Zn diffusion along the (10-12)[1-210] symmetric tilt grain boundary in hcp Ru was studied in RPBE (remark: the same calculation in r2SCAN missed its lab check), where its ΔE$_{seg}$ (reference: most stable solute site in bulk Ru, negative = segregation favored) equals -0.48 eV.

The etch step *GaCl2 + *N + HF(g) + HF(g) → *GaCl2-F + *N-H + HF(g), where F is shared with Ga and Ga (HF splitting its H-F bond over GaCl2 and N, with a second HF as the proton's relay) on GaN(0001) with 3 Cl per 4 outermost Ga atoms (1.05 nm² cell) was studied in HSE06-D3(BJ)//r²SCAN+rVV10 (remark: not checked against measurements; other bonds change too; the polar slab has an unscreened field), where its energy of the separated products relative to the separated reactants, at the most favourable site found equals 0.57 eV.